Q: What does r2SCAN on HSE06 geometries give for the Mg–Ti complex ($\mathrm{Mg_{Si}}$–$\mathrm{Ti_{Si}}$) in 4H-SiC (4H polytype, charge 0, spin 1, on the quasi-cubic site of Si and the quasi-cubic site of Si, about C1 symmetry, nucleus: C with 3 Si at 1.84 to 1.87 Å and 1 Mg at 2.14 Å, 3.5 Å from the atom with the most spin) (remark: the ground state is unsure; in a test radical the isotropic part was over 25% off the all-electron value)?
A: The isotropic ¹³C hyperfine coupling a is 29.4 MHz and the axial ¹³C hyperfine coupling b (A∥ = a + 2b) is 20.0 MHz.

Q: What does DD-PBE0 on HSE06 geometries give for a Zn substitutional in cubic C in Fd-3m (charge 0, spin 1, about C2v symmetry, nucleus: C with 4 C at 1.49 to 1.56 Å, 1.49 Å from the atom with the most spin, mean of 4 alike)?
A: The isotropic ¹³C hyperfine coupling a is -7.04 MHz, the axial ¹³C hyperfine coupling b (A∥ = a + 2b) is 1.15 MHz and the net spin on the atom (in its Voronoi cell) is 0.007 electrons.